DFT results

Ga2O3 with an amorphous structure, Ga atom (neighbours O at 1.85, 1.95, 1.97 and 2.01 Å; nearest metal Ga at 2.88 Å; 1.67 Å from the defect) with the most spin in its sphere at an O vacancy (charge +1; the missing O was bonded to 3 Ga; nearest metals Ga at 1.7 Å, Ga at 1.9 Å, Ga at 2.5 Å, Ga at 3.0 Å and Ga at 3.5 Å) | LAK on r²SCAN geometries (remark: a learned potential made the glass; this form is never the stable one in HSE06) | integrated s spin density within the atom's PAW sphere 0.071 electrons | p contribution to the atom's net spin in its projector augmented-wave (PAW) sphere 0.080 electrons | spin-up minus spin-down d occupation in the atom's PAW sphere 0.011 electrons
Ni3Si [No. 221], nickel-site vacancy (V_Ni) | RPBE + dilute-defect thermodynamics (remark: the same calculation in r2SCAN missed its lab check on diffusion in compounds; uses lower magnetic states in which it wasn't relaxed) | effective formation energy at 300 °C in the stoichiometric crystal 1.33 eV | effective defect formation energy E_f,eff from the local Arrhenius slope of concentration at 300 °C, off-stoichiometric with 0.2 at.% excess Ni 1.59 eV | effective defect formation energy E_f,eff from the local Arrhenius slope of concentration at 300 °C, off-stoichiometric with 0.2 at.% excess Si 1.07 eV
wurtzite AlN with Ca on 8.33% of the cation sites and Ti on 8.33% of the cation sites, (0001) film at -2% biaxial strain, one quasi-random Al40Ca4Ti4N48 cell, single domain | DFT (LDA) (remark: not checked against measurements) | stiffness coefficient C11 355 GPa | stiffness coefficient C12 166 GPa | stiffness coefficient C13 128 GPa | stiffness coefficient C33 335 GPa | stiffness coefficient C44 87 GPa
amorphous Al2O3 with 7.2×10¹⁴ OH/cm², reaction O-H* + Si3H8 → O-SiH2(SiH3)* + SiH4, cell footprint 1.11 nm² | ωB97M-V//r²SCAN+rVV10 (remark: r2SCAN+rVV10 missed its lab check on barriers; a higher saddle may lie on the way; includes a surface proton's move; one patch of a glass that a learned potential made; other bonds change too; the slab has a lower form) | activation barrier relative to the adsorbed state 1.14 eV
a free-standing (100) film of 6 cation layers cut from brookite (Pbca) TiO2, indexed on a 9.2 × 5.4 × 5.1 Å cell, with 1 × (O added as a peroxide) on each face per 28 Å² cell | HSE06 on r²SCAN+rVV10 geometries (remark: not checked against measurements; the k-mesh can miss a band edge) | E_vac − E_VBM averaged over both surfaces 8.96 eV | mean electron affinity of the two faces 5.06 eV | calculated band-gap energy (counting any surface states) 3.89 eV
CO on Mo(110) with 8.0 preadsorbed O atoms per nm², 1.12 nm² of surface per periodic cell | rev-vdW-DF2 | d(C_ads–Mo_surf), shortest 2.03 Å | carbon–oxygen bond length in the adsorbate 1.17 Å
homonuclear pair of neutral barium atoms in isolation, lowest unrestricted SCF solution located | scalar-relativistic r²SCAN | mean-square total spin ⟨S²⟩ at a distance of 0.35 Å 1.01 | mean-square total spin ⟨S²⟩ at a distance of 0.4 Å 2.00 | mean-square total spin ⟨S²⟩ at a distance of 0.45 Å 2.00 | mean-square total spin ⟨S²⟩ at a distance of 0.5 Å 0.00 | mean-square total spin ⟨S²⟩ at a distance of 0.6 Å 0.00 | mean-square total spin ⟨S²⟩ at a distance of 0.7 Å 1.00
gas-phase ligand-exchange reaction WCl6 + SiH2I2 → WCl5I + SiH2ClI | ωB97X-D3(BJ) | length of the first reactant's tungsten–chlorine bond undergoing reaction 2.27 Å | Mayer bond order of the first reactant's reacting tungsten–chlorine bond 1.17 | Hirshfeld charge of W in the first reactant 0.57 e | separation between the Si and I atoms of the second reactant's reacting bond 2.41 Å | Mayer bond order (MBO) of the reactive Si–I bond in the second reactant 1.18 | Hirshfeld atomic charge q(Si) in the second reactant 0.24 e
interstitial H near the Si4O5N2/Si(001) interface, distance to interface 1 = 4.3 Å, in a-Si4O5N2, CN(N) = 1 at q = +1, CN(Si) = 1 at q = -1 | DFT-HSE06 (remark: one site in one model; one charge is only metastable; this method missed its lab check; includes rebonding) | ΔQ = (Σ mi ΔR_i²)^½ between charge states +1 and 0 3.8 amu^½ Å
low-density a-InGaZnO4 model with ρ = 5.24 g·cm⁻³, Zn atom (bonded to 4 O; 3.88 Å from the defect) at interstitial H (charge -1; as a hydroxyl; nearest metals In at 2.5 Å, In at 2.7 Å, Zn at 2.8 Å, In at 2.8 Å and In at 3.1 Å) | DFT-r2SCAN (remark: such values missed their lab check; a learned potential made the glass; metals trap two of the electrons, and in HSE06 such forms are almost never as stable as charge +1; includes a lasting rearrangement of the glass) | ⁶⁷Zn quadrupolar coupling constant C_Q -28.9 MHz | asymmetry parameter of the nuclear quadrupole interaction 0.67
substitutional Si on the Ta site in amorphous TaC, sample mean, one value per site | PBEsol on r²SCAN geometries (remark: not checked against measurements; a learned potential made the glass; only 2 sites gave a value; sites were chosen for an easy hop of the host's atom) | hopping barrier to a neighbouring vacant Ta site 0.38 eV
aqueous conversion of [Cu(CN)2(H2O)2]⁻ (roughly seesaw, singlet, ligand bound by 2 C) to [Cu(CN)2(H2O)]⁻ (T-shaped, singlet, ligand bound by 2 C), balanced by liquid water; ligand, in any protonation state: cyanide | LC-ωPBE-D3(BJ)/SMD//B3LYP-D4 with no outer waters (remark: not checked against measurements) | Gibbs energy change under standard-state conditions at 25 °C -13.9 kJ mol⁻¹
vacant O site with NH introduced, near the interface of amorphous SiO2 on amorphous InGaZnO4, 6.4 Å into the a-InGaZnO4 from interface 1 | DFT-HSE06 (remark: one site in one model; shallow levels aren't counted; the passivant doesn't stay bonded at the defect; includes a wider rearrangement of the stack) | stable charge state at the a-InGaZnO4 VBM 4 e | equilibrium charge state at EF = EC in a-InGaZnO4 0.00 e
beta-Si3N4 [No. 176], antimony atom occupying a silicon lattice site (Sb_Si), spin-polarized, total moment 1 μB at charge state -2 and 0 μB at charge state -3 | DFT-r2SCAN (remark: it has rearranged away from the named sites; such values missed their lab check) | Franck–Condon relaxation energy in charge state -2 after a vertical transition from charge state -3 1.52 eV | Franck–Condon relaxation energy in charge state -3 after a vertical transition from charge state -2 1.08 eV
amorphous sp² network of BN, one Ne atom, in the ring of 9 B and 9 N forming one cell's limiting constriction, whose centre lies 2.17 Å from the nearest atom of the undistorted network, shortest contact 2.36 Å for Ne···N | PBE0-D3(BJ) on r²SCAN+rVV10 geometries (remark: not checked against measurements; the glass is a bond-switching model; counted from a lower form of the glass) | migration barrier from the lowest-energy site to the highest saddle point on the most favorable path through the glass 0.62 eV
Nb(110) with adsorbed H2S and no other surface species or termination layer, molecular adsorbate, areal density 0.81 nm⁻² | RPBE (remark: at best metastable, as a reacted form is lower in r2SCAN+rVV10) | length of the shortest adsorbate-to-surface S-Nb bond 2.57 Å
a free-standing (001) film of 7 cation layers cut from rutile (P42/mnm) GeO2, bare | HSE06 on r²SCAN+rVV10 geometries (remark: this method missed its lab check; the k-mesh can miss a band edge) | ionization energy from the bulk VBM averaged over both surfaces 8.08 eV
NiAl [No. 221], pair of off-center substitutional C atoms on Ni sites, CsCl-type lattice, 108-site simulation cell, r(C–C) = 1.39 Å, nominal site separation 2.86 Å, 2 host neighbors shared, one C adjacent to 1 Ni and 4 Al, the other 4-fold coordinated by Al | DFT-r2SCAN | relaxation volume difference ΔΩ_rel (pair minus sum of isolated defects) -1.8 Å3 | largest displacement among the host lattice atoms 0.16 Å | C QTAIM charge (lower of 2 unique values) -1.68 e | higher of the 2 different partial charges on carbon from Bader analysis -1.62 e | shortest C-Al interatomic distance 2.04 Å | distance of carbon from its nominal lattice position (lowest of 2 distinct values) 0.94 Å
TiN(100) (clean surface), reaction MoO2Cl2 → MoO2Cl* + Cl* at a full inhibitor layer of pyridine (bound by pyridine → C5H4N* + ½ H2; 4.5 per nm²), less one molecule per cell,, cell footprint 1.78 nm² | optB88-vdW//r²SCAN+rVV10 (remark: not checked against measurements) | ΔEr for forming the adsorbed products from the non-interacting reactants -1.79 eV
CH3CH(CH3)NCHCH3 adsorbed on the Ni/Si termination of NiSi(111) | rev-vdW-DF2 | d(C_ads–Si_surf), shortest 1.96 Å | d(N_ads–Si_surf), shortest 1.96 Å | longest carbon-carbon bond length in the adsorbate 1.53 Å | longest C-N bond length in the adsorbate 1.53 Å
zinc-blende AlAs, barium atom occupying an aluminum lattice site (Ba_Al), atoms exchanged with reservoirs of the pure elements | r²SCAN with HSE06 band edges (remark: not converged with the cell's size; not checked against measurements) | defect formation energy E^f for a mid-gap Fermi level 1.85 eV | favored charge state for the Fermi level at the gap center 0.00 e
WC-type NbN, r2SCAN-relaxed structure | DFT-r2SCAN | ρ₀λ product along a (constant mean free path approximation) 78.2 ×10⁻¹⁶ Ω m² | c-axis ρ₀λ figure of merit in the constant-mean-free-path approximation 118 ×10⁻¹⁶ Ω m² | ρλ product (constant mean free path, from the direction-averaged conductivity) 88.1 ×10⁻¹⁶ Ω m²
amorphous Ta2O5 with 4.7×10¹⁴ OH/cm², reaction [C4H9S]* + Ru(EtCp)2 → EtCp* + [C4H9S]Ru(EtCp) (Ru(EtCp)2 = bis(ethylcyclopentadienyl)ruthenium) at a full inhibitor layer of butanethiol (bound by BuSH + OH* → C4H9S* + H2O; 3.1 per nm²), less one molecule per cell,, cell footprint 1.27 nm² | HSE06-D3(BJ)//r²SCAN+rVV10 (remark: not checked against measurements; from a constrained structure, not a true saddle; one patch of a glass that a learned potential made; the products lie above the transition state; the slab has a lower form) | transition-state energy relative to the separated reactants 0.97 eV
bare Cu(111), N atom (bonded to 2 N, and to Cu of the surface) of intact adsorbed benzotriazole, coverage 1.14 per nm² | r²SCAN+rVV10 | shortest N–N bond length 1.32 Å | longest N-N bond distance 1.35 Å | distance from adsorbate N to the bonded surface Cu atom 2.08 Å | height along the surface normal, measured from the adsorbate-free slab's topmost heavy atom 2.0 Å